Simulation summary

compound & system & functional & remark & result \\
\hline
(101) α-cristobalite SiO$_{2}$ bearing 4.9 NH$_{2}$ groups per nm² & etch step (*O)3Si(OH) + H2O(g) → (*O)2Si(OH)2 + *OH (H2O breaking the Si-O back bond), 1.63 nm² surface cell & r2SCAN+rVV10 & the surface is metastable, as it has a lower form & zero-point correction to the activation barrier (from the adsorbed state) -0.13 eV; zero-point correction to the transition-state energy (relative to the separated reactants) -0.01 eV; zero-point correction to the adsorption energy before reaction 0.12 eV; zero-point correction to the reaction energy (from the separated reactants to the product) 0.10 eV \\
NH$_{2}$/NH-terminated β-Si$_{3}$N$_{4}$(0001) (6.0 NH$_{2}$/nm², 6.0 NH/nm²) & etch step (*N)Si(OH)3 + H2O(g) → *NH + Si(OH)4(g) (H2O breaking the last Si-N back bond, with a neighbouring group of the surface as the proton's relay; once the site has reacted with 2 H2O), 1.50 nm² surface cell & r2SCAN+rVV10 & - & zero-point correction to the activation barrier (from the adsorbed state) -0.18 eV; zero-point correction to the transition-state energy (relative to the separated reactants) -0.07 eV; zero-point correction to the adsorption energy before reaction 0.11 eV; zero-point correction to the reaction energy (from the separated reactants to the separated products) 0.02 eV \\